Crystal; Method; Remark; Work of separation W_sep [J m⁻²]
cubic ZrN(100)/cubic SrO(100); r2SCAN+rVV10; this method failed a lab check: work of separation; 0.70